When MgGaF5 in C2221 is calculated with an optimally tuned hybrid (PBE-based, with a spin-orbit correction), the theoretical difference between the minimum direct gap and the fundamental gap with the optimally tuned hybrid functional is 0.07 eV. When HgAg2SiSe2S2 in C2, monoclinic is calculated with an optimally tuned hybrid (PBE-based, with a spin-orbit correction), the theoretical difference between the minimum direct gap and the fundamental gap with the optimally tuned hybrid functional is 0.13 eV. We ran an optimally tuned hybrid (PBE-based, with a spin-orbit correction) on GaY3O6 in Cmc21, orthorhombic and found that its theoretical difference between the minimum direct gap and the fundamental gap with the optimally tuned hybrid functional is 0.12 eV. We ran an optimally tuned hybrid (PBE-based, with a spin-orbit correction) on BeCdSe2 in I-42d, tetragonal and found that its theoretical difference between the minimum direct gap and the fundamental gap with the optimally tuned hybrid functional is 0.00 eV.